Computed values

gaseous IrO2⁺, singlet, cation of: iridium dioxide by ωB97M-V//ωB97X-D3(BJ) -> relative electronic energy of the triplet (singlet = 0) 0.33 eV
gaseous Mo(cod)(CO), name: carbonyl(1,5-cyclooctadiene)molybdenum by B2GP-PLYP-D3(BJ)//ωB97X-D3(BJ) -> relative electronic energy of the triplet (singlet = 0) 0.33 eV
gaseous HfMeF, name: fluoro(methyl)hafnium by ωB97M-V//ωB97X-D3(BJ) (remark: the spin-orbit correction may lower a closed shell slightly too much) -> relative electronic energy of the triplet (singlet = 0) 0.62 eV
gaseous IrClBr3⁺, singlet, cation of: tribromochloroiridium by PBE0-D3(BJ)//ωB97X-D3(BJ) -> relative electronic energy of the triplet (singlet = 0) 0.40 eV
gaseous Zr(O)H⁻, singlet, anion of: hydridooxozirconium by ωB97M-V//ωB97X-D3(BJ) -> relative electronic energy of the triplet (singlet = 0) 0.30 eV
gaseous RuOI⁺, singlet, cation of: iodooxoruthenium by B2GP-PLYP-D3(BJ)//ωB97X-D3(BJ) (remark: the triplet is spin-contaminated, so the true gap may differ much; a ground state's spin is unsure) -> relative electronic energy of the triplet (singlet = 0) 0.43 eV
gaseous TaF2Cl2⁻, singlet, anion of: dichlorodifluorotantalum by r2SCAN-D4//ωB97X-D3(BJ) -> relative electronic energy of the triplet (singlet = 0) 0.22 eV
gaseous Ru(NMe2)3⁻, singlet, anion of: tris(dimethylamido)ruthenium by r2SCAN-D4//ωB97X-D3(BJ) -> relative electronic energy of the triplet (singlet = 0) 0.67 eV
gaseous Ni(iPr-amd)⁻, singlet, rearranged, anion of: (N,N'-diisopropylacetamidinato)nickel by ωB97M-V//ωB97X-D3(BJ) (remark: spin-contaminated; lacks the spin-orbit correction) -> relative electronic energy of the triplet (singlet = 0) 0.17 eV
gaseous WSF3⁻, singlet, anion of: trifluorosulfidotungsten by PBE0-D3(BJ)//ωB97X-D3(BJ) -> relative electronic energy of the triplet (singlet = 0) 0.13 eV
gaseous IrCl(OH)⁺, singlet, cation of: chloro(hydroxo)iridium by r2SCAN-D4//ωB97X-D3(BJ) (remark: a ground state's spin is unsure) -> relative electronic energy of the triplet (singlet = 0) 0.13 eV, singlet → quintet electronic energy change ΔE 0.08 eV
gaseous HfCl2(NH3), name: amminedichlorohafnium by r2SCAN-D4//ωB97X-D3(BJ) -> relative electronic energy of the triplet (singlet = 0) 0.13 eV
gaseous Zr(NH2)2, name: diamidozirconium by r2SCAN-D4//ωB97X-D3(BJ) (remark: a ground state's spin is unsure) -> relative electronic energy of the triplet (singlet = 0) -0.05 eV
gaseous SOF⁻, singlet, anion of: fluorooxosulfur by ωB97M-V//ωB97X-D3(BJ) -> relative electronic energy of the triplet (singlet = 0) 0.56 eV
gaseous HfCpMe2⁻, singlet, anion of: (cyclopentadienyl)dimethylhafnium by r2SCAN-D4//ωB97X-D3(BJ) -> relative electronic energy of the triplet (singlet = 0) 0.12 eV
gaseous Mo(CO)2(NH3), name: amminedicarbonylmolybdenum by B2GP-PLYP-D3(BJ)//ωB97X-D3(BJ) (remark: a ground state's spin is unsure) -> relative electronic energy of the triplet (singlet = 0) 0.18 eV